Ca2WMoO8 (C2), under biaxial strain of +1% in the (010) plane | GLLB-SC | hole effective mass (harmonic mean over directions) 4.340 m₀
LaP3O9 (C2221) | r2SCAN (remark: doubtful) | hole effective mass (harmonic mean over directions) 3.204 m₀
CsRb3Se6 (Cm), under biaxial strain of -1.5% in the (001) plane | LDA | hole effective mass (harmonic mean over directions) 1.161 m₀
GeSi3O8 (Cmmm), +3% equibiaxial strain in (001), other strain components zero | PBEsol | hole effective mass (harmonic mean over directions) 1.354 m₀ | average in-plane stress (σ_xx + σ_yy)/2 (tensile > 0) 13.64 GPa
rhombohedral double perovskite Ba2BiTaO6, uniaxial strain ∥ [1-100]: -2% | PBE (remark: doubtful: the cells may differ in a second way, such as a distortion that only some of them made, so their differences needn't come from the stated change) | hole effective mass (harmonic mean over directions) 0.436 m₀ | strain energy per atom 0.100 meV atom⁻¹ | uniaxial stress (+ tensile, − compressive) -1.191 GPa
AgBiO2 (C2/m) | TPSS | hole effective mass (harmonic mean over directions) 1.647 m₀
Al4P3As (Cm), uniaxial strain ∥ [010]: -1.2% | PBE | hole effective mass (harmonic mean over directions) 0.317 m₀ | strain energy per atom 1.204 meV atom⁻¹ | uniaxial stress (+ tensile, − compressive) -1.470 GPa
Sc2Ge2Se5, atomically thin sheet, both in-plane lattice constants changed by +1% | PBE (remark: doubtful) | hole effective mass (harmonic mean over directions) 0.365 m₀
W4Se5Te3 (Pm) | r2SCAN+D3(BJ)-ATM | hole effective mass (harmonic mean over directions) 1.079 m₀
Ga3AlP4 (Pmm2), -3% uniaxial strain along [001] | PBE | hole effective mass (harmonic mean over directions) 0.244 m₀ | strain energy per atom 5.444 meV atom⁻¹ | uniaxial stress (+ tensile, − compressive) -2.624 GPa
monoclinic HfO2 (P21/c) | PBE | hole effective mass (harmonic mean over directions) 2.398 m₀
Zr3Si3N8 (P-6) | PBEsol (remark: doubtful) | hole effective mass (harmonic mean over directions) 3.415 m₀
Ba2Au3Sc3O8 (R32) | PBE (remark: doubtful) | hole effective mass (harmonic mean over directions) 2.094 m₀
TlAlF4 (I4/mcm) | PBEsol | hole effective mass (harmonic mean over directions) 1.302 m₀
Al3InN4 (I4/mmm), uniaxial strain ∥ [001]: +2.4%, transverse dimensions constant | r2SCAN (remark: doubtful) | hole effective mass (harmonic mean over directions) 0.466 m₀
SnGe3Se3Te (Pm), uniaxial strain ∥ [010]: +1.5% | LDA | hole effective mass (harmonic mean over directions) 0.306 m₀